Calculated properties

According to DFT-r2SCAN, Ag7ZnF12 (space group R-3) has a G-modulus of 7.5 GPa, a Young's modulus of elasticity of 20.2 GPa, a lateral contraction ratio ν of 0.35, a ρ of 4.28 g/cm³, a K of 22.1 GPa and an A^U of 0.75.